DFT results

Si27C18O45H54 supercell representing low-k OSG (SiCOH) with 2 terminal methyls per 3 Si, reaction Si-O + H2 → Si-H + H-O of one molecule with one Si-O bond, at one Si–O–Si linkage of 134°, 1.63 Å breaking bond selected for a low-energy saddle point, target Si bonded to 3 O and 1 C, leaving O to 2 Si by r2SCAN on r2SCAN+rVV10 geometries (remark: barely checked against measurements; the glass is a bond-switching model; probably about 0.2 eV too low, to judge by coupled cluster on molecules) → transition-state energy (relative to the free gas and the empty glass) 2.50 eV, activation barrier (from the molecule's lowest state beside the bond) 2.37 eV
β-Si3N4(0001) with 6.0 OH and 6.0 NH per nm², reaction Mo(MeCp)(CO)2(NO) → Mo(MeCp)(CO)(NO)* + CO (Mo(MeCp)(CO)2(NO) = dicarbonyl(methylcyclopentadienyl)(nitrosyl)molybdenum), 1.50 nm² cell by r2SCAN+rVV10 (remark: the slab has a lower form) → Bader charge of the reacting O atom at the transition state -1.48 e, Bader charge of the reacting Mo atom at the transition state 1.58 e, Bader charge of the reacting C atom at the transition state 1.09 e